r²SCAN predicts that a sheet of Sn2HfS6 has an average nearest-neighbor distance of 2.559 Å, an out-of-plane distance between the outermost atoms of 2.925 Å, a cell parameter a of 3.658 Å, a b-axis lattice constant of 19.15 Å and a mean bond length between the Hf site and its 6 nearest neighbours of 2.563 Å.
GGA-PBEsol predicts that ZnCo2CrO6 (space group R3) (on the lattice of ZnMn2CrO6) has an average nearest-neighbor distance of 1.923 Å and a mean bond length between the Co site and its 6 nearest neighbours of 1.956 Å.
r²SCAN gives SnCaSb$_{2}$O$_{8}$ (space group C2/m, monoclinic) (cell parameters taken from CaSnAs$_{2}$O$_{8}$) an average nearest-neighbor distance of 1.922 Å and a mean bond length between the Sb site and its 4 nearest neighbours of 1.876 Å.
r²SCAN gives Sn$_{4}$Ag$_{2}$Au (space group C2/m, monoclinic) (+3% (001) biaxial strain, out-of-plane dimension fixed) an average nearest-neighbor distance of 2.872 Å, a minimum distance from Au to its nearest neighbors of 2.866 Å and a distance from Au to its farthest first-shell neighbor of 3.061 Å.
r2SCAN+D3(BJ) gives 6R-tantalum disulfide (+3.6% [11-20]/[0001] shear strain) an average nearest-neighbor distance of 2.462 Å, a minimum distance from Ta to its nearest neighbors of 2.457 Å and a distance from Ta to its farthest first-shell neighbor of 2.475 Å.
GGA-PBEsol predicts that TiVNbN3 (space group P3m1) (on the lattice of TiVCrN3) has an average nearest-neighbor distance of 2.046 Å and a mean bond length between the Nb site and its 6 nearest neighbours of 2.123 Å.
GGA-PBEsol gives AgLa$_{2}$As$_{2}$O (space group C2/m, monoclinic) (cell parameters taken from La$_{2}$AgP$_{2}$O) an average nearest-neighbor distance of 2.420 Å and a mean bond length between the As site and its 2 nearest neighbours of 2.463 Å.
GGA-PBEsol predicts that Nb3Co3Pt2 (space group Pmm2) (on the lattice of Mo3Co3Pt2) has an average nearest-neighbor distance of 2.426 Å and a mean bond length between the Nb site and its 14 nearest neighbours of 2.786 Å.
r²SCAN gives Ge$_{3}$SeTe$_{2}$ (space group Pmmn, orthorhombic) (+2.4% [100] uniaxial strain, lateral dimensions fixed) an average nearest-neighbor distance of 2.738 Å, a minimum distance from Te to its nearest neighbors of 2.851 Å and a distance from Te to its farthest first-shell neighbor of 3.148 Å.
r²SCAN predicts that Sc$_{2}$SbS (space group R-3m, rhombohedral) (cell parameters taken from Sc$_{2}$BiS) has an average nearest-neighbor distance of 2.748 Å and a mean bond length between the Sb site and its 6 nearest neighbours of 2.918 Å.
r²SCAN gives AlPd$_{2}$Ni$_{3}$ (space group C2/m, monoclinic) (cell parameters taken from Ni$_{3}$Cu$_{2}$Al) an average nearest-neighbor distance of 2.404 Å and a mean bond length between the Pd site and its 14 nearest neighbours of 2.598 Å.
r²SCAN gives Ni$_{3}$Ru (space group Pm-3m, cubic) (cell parameters taken from RuPd$_{3}$) an average nearest-neighbor distance of 2.741 Å and a mean bond length between the Ni site and its 12 nearest neighbours of 2.741 Å.
HSE gives AlGa$_{3}$N$_{3}$P (space group R3m, rhombohedral) (-1.5% (0001) biaxial strain, out-of-plane dimension fixed) an average nearest-neighbor distance of 1.976 Å, a minimum distance from P to its nearest neighbors of 2.184 Å and a distance from P to its farthest first-shell neighbor of 2.215 Å.
HSE06+D3 predicts that selenium dioxide (space group P2$_{1}$2$_{1}$2$_{1}$, orthorhombic) (+2.4% [100]/[001] shear strain) has an average nearest-neighbor distance of 1.669 Å, a minimum distance from O to its nearest neighbors of 1.613 Å and a distance from O to its farthest first-shell neighbor of 1.842 Å.
r²SCAN gives ordered HgSe$_{0.125}$Te$_{0.875}$ (space group Fmm2, orthorhombic) (cell parameters taken from Cd$_{8}$SeTe$_{7}$) an average nearest-neighbor distance of 2.788 Å and a mean bond length between the Hg site and its 4 nearest neighbours of 2.817 Å.
r²SCAN gives chromium monosilicide (space group P2$_{1}$3, cubic) (+3% (110) biaxial strain, out-of-plane dimension fixed) an average nearest-neighbor distance of 2.321 Å, a minimum distance from Cr to its nearest neighbors of 2.308 Å and a distance from Cr to its farthest first-shell neighbor of 2.887 Å.
r²SCAN gives SnMgCu$_{4}$ (space group C2/m, monoclinic) (cell parameters taken from Cu$_{4}$ZnSn) an average nearest-neighbor distance of 2.558 Å and a mean bond length between the Mg site and its 12 nearest neighbours of 2.687 Å.
r²SCAN gives Pd$_{2}$Nb (space group Immm, orthorhombic) (+3% [100] uniaxial strain, lateral dimensions fixed) an average nearest-neighbor distance of 2.800 Å, a minimum distance from Pd to its nearest neighbors of 2.796 Å and a distance from Pd to its farthest first-shell neighbor of 2.916 Å.
r²SCAN predicts that CoTaGe$_{2}$ (space group P4/nmm, tetragonal) (cell parameters taken from HfCoGe$_{2}$) has an average nearest-neighbor distance of 2.550 Å and a mean bond length between the Ta site and its 12 nearest neighbours of 2.862 Å.
r²SCAN predicts that chalcopyrite InAuS$_{2}$ (cell parameters taken from AgInS$_{2}$) has an average nearest-neighbor distance of 2.512 Å and a mean bond length between the Au site and its 4 nearest neighbours of 2.532 Å.
r²SCAN predicts that ordered Al$_{0.875}$In$_{0.125}$As (space group P-3m1, trigonal) (cell parameters taken from Al$_{7}$InP$_{8}$) has an average nearest-neighbor distance of 2.518 Å and a mean bond length between the As site and its 6 nearest neighbours of 2.553 Å.
r²SCAN gives GaHf$_{4}$O$_{8}$ (space group F-43m, cubic) (-1.5% (001) biaxial strain, out-of-plane dimension fixed) an average nearest-neighbor distance of 2.122 Å, a minimum distance from O to its nearest neighbors of 2.100 Å and a distance from O to its farthest first-shell neighbor of 2.302 Å.
GGA-PBEsol gives ZnIrCrTi (space group F-43m, cubic) (++−− spin pattern) an average nearest-neighbor distance of 2.616 Å.
r2SCAN+rVV10 gives ZnNi2Br6 (space group P-31m) (on the lattice of CdNi2Br6) an average nearest-neighbor distance of 2.576 Å and a mean bond length between the Zn site and its 6 nearest neighbours of 2.628 Å.
r2SCAN+rVV10 gives VHf$_{2}$S$_{5}$Te (space group P3m1, trigonal) (cell parameters taken from Hf$_{2}$TaS$_{5}$Te) an average nearest-neighbor distance of 2.530 Å and a mean bond length between the V site and its 6 nearest neighbours of 2.443 Å.
r²SCAN gives Ga$_{6}$InP$_{4}$Sb$_{3}$ (space group Cm, monoclinic) (+1.5% [010] uniaxial strain, lateral dimensions fixed) an average nearest-neighbor distance of 2.443 Å, a minimum distance from P to its nearest neighbors of 2.356 Å and a distance from P to its farthest first-shell neighbor of 2.570 Å.
r²SCAN predicts that CoTi$_{3}$Hf$_{3}$SeS (space group P-6, hexagonal) (+1.6% (0001) biaxial strain, out-of-plane dimension fixed) has an average nearest-neighbor distance of 2.591 Å, a minimum distance from Se to its nearest neighbors of 2.780 Å and a distance from Se to its farthest first-shell neighbor of 2.812 Å.
r²SCAN gives Sc$_{6}$O (space group P-31m, trigonal) (-3.6% (0001) biaxial strain, out-of-plane dimension fixed) an average nearest-neighbor distance of 2.211 Å, a minimum distance from O to its nearest neighbors of 2.211 Å and a distance from O to its farthest first-shell neighbor of 2.211 Å.
GGA-PBEsol predicts that CoLa (space group P6$_{3}$/mmc, hexagonal) (+1% (0001) biaxial strain, out-of-plane dimension fixed) has an average nearest-neighbor distance of 2.616 Å, a minimum distance from Co to its nearest neighbors of 2.282 Å and a distance from Co to its farthest first-shell neighbor of 2.282 Å.
r²SCAN predicts that Ga$_{7}$P$_{4}$As$_{3}$ (space group R3m, rhombohedral) (cell parameters taken from In$_{7}$P$_{4}$As$_{3}$) has an average nearest-neighbor distance of 2.566 Å and a mean bond length between the Ga site and its 4 nearest neighbours of 2.595 Å.
rVV10 predicts that GaBNSb (space group Cmm2, orthorhombic) (cell parameters taken from GaBNAs) has an average nearest-neighbor distance of 1.673 Å and a mean bond length between the Sb site and its 2 nearest neighbours of 2.052 Å.
GGA-PBEsol predicts that KTlO (space group C2/m) (-3.6% uniaxial strain along [010], other dimensions held) has an average nearest-neighbor distance of 2.438 Å, a minimum distance from Tl to its nearest neighbors of 2.351 Å and a distance from Tl to its farthest first-shell neighbor of 2.394 Å.